Mo((CH3)3CN) adsorbed on Mo/Si-terminated tetragonal MoSi2(110) by rev-vdW-DF2 -> C-N bond length of the adsorbed species 1.46 Å